DFT results

ordered Sn0.5Si0.5C(110) [I-42d] (d_slab = 10.1 Å) was studied in PBE, where its electron affinity equals 4.58 eV.